K2NaCuF6 elpasolite was studied in r²SCAN shifted to the HSE06 gap, where its direct absorption edge (α = 10 μm⁻¹) equals 4.44 eV, its linear absorption coefficient (direct transitions, 589 nm) equals 0.00 per μm and its ideal solar cell efficiency η (thickness L = 0.5 μm, direct absorption) equals 0.0 %.
HfTiF6 (space group R-3m) was studied in r²SCAN+U shifted to the HSE06 gap, where its direct absorption edge (α = 10 μm⁻¹) equals 3.24 eV, its linear absorption coefficient (direct transitions, 589 nm) equals 0.00 per μm and its ideal solar cell efficiency η (thickness L = 0.5 μm, direct absorption) equals 5.2 %.
Within r²SCAN shifted to the HSE06 gap, La7YAl8O24 (space group Pm-3m) is found to have a direct absorption edge (α = 10 μm⁻¹) of 5.97 eV, a linear absorption coefficient (direct transitions, 589 nm) of 0.00 per μm and an ideal solar cell efficiency η (thickness L = 0.5 μm, direct absorption) of 0.0 %.
Fr2NaYCl6 (space group Fm-3m) was studied in r²SCAN+rVV10 shifted to the HSE06 gap, where its direct absorption edge (α = 10 μm⁻¹) equals 6.82 eV, its linear absorption coefficient (direct transitions, 589 nm) equals 0.00 per μm and its ideal solar cell efficiency η (thickness L = 0.5 μm, direct absorption) equals 0.0 %.
Within r²SCAN+U shifted to the HSE06 gap, spinel CdCr2O4 (space group Fd-3m) is found to have a direct absorption edge (α = 10 μm⁻¹) of 4.39 eV, a linear absorption coefficient (direct transitions, 589 nm) of 0.00 per μm and an ideal solar cell efficiency η (thickness L = 0.5 μm, direct absorption) of 0.0 %.
Cs2MnGeCl6 (space group Fm-3m) was studied in r²SCAN+U+rVV10 shifted to the HSE06 gap, where its direct absorption edge (α = 10 μm⁻¹) equals 4.19 eV, its linear absorption coefficient (direct transitions, 589 nm) equals 0.00 per μm and its ideal solar cell efficiency η (thickness L = 0.5 μm, direct absorption) equals 0.5 %.
Fr2LiBiI6 (space group Fm-3m) was studied in r²SCAN+rVV10 shifted to the HSE06 gap, where its direct absorption edge (α = 10 μm⁻¹) equals 3.18 eV, its linear absorption coefficient (direct transitions, 589 nm) equals 0.00 per μm and its ideal solar cell efficiency η (thickness L = 0.5 μm, direct absorption) equals 3.0 %.
Within r²SCAN shifted to the HSE06 gap, cubic double perovskite lead magnesium tungstate is found to have a direct absorption edge (α = 10 μm⁻¹) of 4.41 eV, a linear absorption coefficient (direct transitions, 589 nm) of 0.00 per μm and an ideal solar cell efficiency η (thickness L = 0.5 μm, direct absorption) of 0.0 %.
Rb2LiCmCl6 (space group Fm-3m) was studied in r²SCAN+rVV10 shifted to the HSE06 gap, where its direct absorption edge (α = 10 μm⁻¹) equals 6.55 eV, its linear absorption coefficient (direct transitions, 589 nm) equals 0.00 per μm and its ideal solar cell efficiency η (thickness L = 0.5 μm, direct absorption) equals 0.0 %.
TlBi3F10 (space group Fm-3m) was studied in r²SCAN shifted to the HSE06 gap, where its direct absorption edge (α = 10 μm⁻¹) equals 5.88 eV, its linear absorption coefficient (direct transitions, 589 nm) equals 0.00 per μm and its ideal solar cell efficiency η (thickness L = 0.5 μm, direct absorption) equals 0.0 %.
Within r²SCAN+U shifted to the HSE06 gap, normal spinel manganese gallate is found to have a direct absorption edge (α = 10 μm⁻¹) of 5.78 eV, a linear absorption coefficient (direct transitions, 589 nm) of 0.00 per μm and an ideal solar cell efficiency η (thickness L = 0.5 μm, direct absorption) of 2.2 %.
Cs2KIrCl6 (space group Fm-3m) was studied in r²SCAN+rVV10 shifted to the HSE06 gap, where its direct absorption edge (α = 10 μm⁻¹) equals 5.83 eV, its linear absorption coefficient (direct transitions, 589 nm) equals 0.00 per μm and its ideal solar cell efficiency η (thickness L = 0.5 μm, direct absorption) equals 0.1 %.
Na6SrBr8 (space group Fm-3m) was studied in r²SCAN+rVV10 shifted to the HSE06 gap, where its direct absorption edge (α = 10 μm⁻¹) equals 6.31 eV, its linear absorption coefficient (direct transitions, 589 nm) equals 0.00 per μm and its ideal solar cell efficiency η (thickness L = 0.5 μm, direct absorption) equals 0.0 %.
Mg6HfO8 (space group Fm-3m) was studied in r²SCAN shifted to the HSE06 gap, where its direct absorption edge (α = 10 μm⁻¹) equals 7.06 eV, its linear absorption coefficient (direct transitions, 589 nm) equals 0.00 per μm and its ideal solar cell efficiency η (thickness L = 0.5 μm, direct absorption) equals 0.0 %.
K2USnO6 (space group Fm-3m) was studied in r²SCAN shifted to the HSE06 gap, where its direct absorption edge (α = 10 μm⁻¹) equals 4.51 eV, its linear absorption coefficient (direct transitions, 589 nm) equals 0.00 per μm and its ideal solar cell efficiency η (thickness L = 0.5 μm, direct absorption) equals 0.0 %.
Within r²SCAN shifted to the HSE06 gap, Fr2LiIr(CN)6 (space group Fm-3m) is found to have a direct absorption edge (α = 10 μm⁻¹) of 6.81 eV, a linear absorption coefficient (direct transitions, 589 nm) of 0.00 per μm and an ideal solar cell efficiency η (thickness L = 0.5 μm, direct absorption) of 0.0 %.